Calculated properties

Compound & Case & Method & Remark & Result \\
\hline
Si(nPr)Cl3 adsorbed on Si(100)-(2×1), with one H on each dimer atom & molecular adsorbate, areal density 0.85 nm⁻² & r2SCAN+rVV10 & not checked against measurements & adsorption energy (negative if bound) -0.40 eV \\
amorphous In-Ga mixed oxide with a molar In-to-Ga ratio of 3:1 & Ga atom (neighbours O at 1.80, 1.87 and 1.87 Å; nearest metal In at 3.04 Å; 1.69 Å from the defect) with the most spin in its sphere at an O vacancy (charge +1; the missing O was bonded to 1 In and 2 Ga; nearest metals Ga at 1.7 Å, In at 2.1 Å, Ga at 2.4 Å, Ga at 2.7 Å and Ga at 3.5 Å) & LAK on r2SCAN geometries & not checked against measurements; a learned potential made the glass; the isotropic part lacks core polarization; this form is never the stable one in HSE06 & isotropic average Tr(A)/3 of the ⁶⁹Ga hyperfine tensor 1260 MHz; ⁶⁹Ga principal HFCC (smallest in magnitude) 1195 MHz; principal ⁶⁹Ga hyperfine coupling constant of intermediate magnitude 1198 MHz; principal ⁶⁹Ga hyperfine coupling constant of largest magnitude 1386 MHz \\
Si(001)-(2×1) with all other surface sites capped by H & reaction Ge2H6(g) → GeH3* + GeH3* (dissociative adsorption; GeH3 goes to the Si atom and GeH3 to the Ge atom) at the two atoms of one dimer (bare Si and bare Ge), surface supercell of 2.36 nm² & transition-state theory on HSE06-D3(BJ)//r2SCAN+rVV10 & r2SCAN+rVV10 missed its lab check on barriers; a lower path may exist & log10 of the rate constant in s⁻¹ from the adsorbed state at 800 °C 9.3; log10 of the rate constant in s⁻¹ from the adsorbed state at 1000 °C 9.8 \\
Mg-Si co-doped wurtzite AlN with 8.33% Mg and 8.33% Si on the cation sites & (0001) film, equibiaxial strain +1%, one SQS realization (Al40Mg4Si4N48), single polarization domain & PBEsol & not checked against measurements & stiffness coefficient C11 345 GPa; stiffness coefficient C12 119 GPa; stiffness coefficient C13 104 GPa; stiffness coefficient C33 306 GPa; stiffness coefficient C44 110 GPa \\
180° DW parallel to (11-20) in R3c LiNb0.636Ta0.364O3 & the Y wall, one random arrangement of 220 sites & r2SCAN+rVV10 & not checked against measurements & domain wall formation energy (DWE) 136 mJ/m²; average barrier to domain-wall displacement by one step with the wall constrained to stay planar 32 mJ/m² \\
amorphous In-Ga mixed oxide with a molar In-to-Ga ratio of 1:5 & Ga atom (neighbours O at 1.88, 1.89, 1.89, 1.93 and 2.06 Å; nearest metal Ga at 2.97 Å; 4.84 Å from the defect) at an O vacancy (charge +1; the missing O was bonded to 3 Ga; nearest metals Ga at 1.8 Å, Ga at 2.2 Å, Ga at 2.4 Å, Ga at 3.4 Å and Ga at 3.5 Å) & r2SCAN & not checked against measurements; a learned potential made the glass; this method's Ga and In couplings were 30 to 70% too small in two measured radicals; the isotropic part lacks core polarization; this form is never the stable one in HSE06 & isotropic average Tr(A)/3 of the ⁶⁹Ga hyperfine tensor 18.5 MHz; ⁶⁹Ga principal HFCC (smallest in magnitude) 16.7 MHz; principal ⁶⁹Ga hyperfine coupling constant of intermediate magnitude 17.3 MHz; principal ⁶⁹Ga hyperfine coupling constant of largest magnitude 21.5 MHz \\
atomic S adsorbed on bare monoclinic ZrO2(-111) & coverage 0.75 per nm² & rev-vdW-DF2//r2SCAN+rVV10 & not checked against measurements & adsorption energy (negative if bound) -2.73 eV \\
dried a-SiO2 with strained, exposed Si sites and 1.4 free OH/nm² & SiCl4 adsorbed, supercell area 1.45 nm², p_gas = 10 Pa & transition-state theory on rev-vdW-DF2//r2SCAN+rVV10 & not checked against measurements; one patch of a glass that a learned potential made; the slab has a lower form & lg θeq for molecular adsorption at 250 °C, with no reactions considered -8.1 \\
gaseous Zr(CH2SiMe3)Cl3 & name: trichloro(trimethylsilylmethyl)zirconium & ωB97M-V//ωB97X-D3(BJ) & - & C 2p character of the orbital vacated on vertical ionization 70 %; Zr 4d character of the orbital vacated on vertical ionization 13 %; Si 3p character of the orbital vacated on vertical ionization 5 %; r_rms of the orbital vacated on vertical ionisation 1.9 Å \\
free pair of neutral aluminum and nickel atoms & lowest-energy electronic solution found, vs. two non-interacting atoms & scalar-relativistic CCSD(T) & not checked against measurements & pair potential V(r) at r = 0.2 Å 6965.2 eV; pair potential V(r) at r = 0.25 Å 4443.3 eV; pair potential V(r) at r = 0.3 Å 2902.0 eV; pair potential V(r) at r = 0.35 Å 1956.9 eV; pair potential V(r) at r = 0.4 Å 1366.6 eV; pair potential V(r) at r = 0.45 Å 980.3 eV \\
amorphous HfO2 with 6.7 OH per nm² & reaction [C6H5N]H* + Hf(NMe2)4 → [C6H5N]Hf(NMe2)3* + HNMe2 (Hf(NMe2)4 = tetrakis(dimethylamido)hafnium) at a full inhibitor layer of aniline (bound by aniline + OH* → C6H6N* + H2O; 4.2 per nm²), less one molecule per cell,, 1.19 nm² cell, gas at 10 Pa & transition-state theory on ωB97M-V//r2SCAN+rVV10 & not checked against measurements; one patch of a glass that a learned potential made; with estimated vibrations & log10 of the net turnover frequency in s⁻¹ at 150 °C, neglecting competing reactions -10.7; log10 of the net turnover frequency in s⁻¹ at 250 °C, neglecting competing reactions -9.8; log10 of the net turnover frequency in s⁻¹ at 350 °C, neglecting competing reactions -9.2 \\
amorphous Al2O3 with 7.2 OH per nm² & WOCl4 adsorbed, 1.11 nm² cell & transition-state theory on ωB97M-V//r2SCAN+rVV10 & not checked against measurements; includes a surface proton's move; one patch of a glass that a learned potential made; the slab has a lower form & Arrhenius activation energy for molecular desorption (250 °C) 1.73 eV; log10(k_des/s⁻¹) for molecular desorption at 150 °C -2.6; log10(k_des/s⁻¹) for molecular desorption at 250 °C 1.3; log10(k_des/s⁻¹) for molecular desorption at 350 °C 4.0; log10(k_des/s⁻¹) for molecular desorption at 450 °C 5.9 \\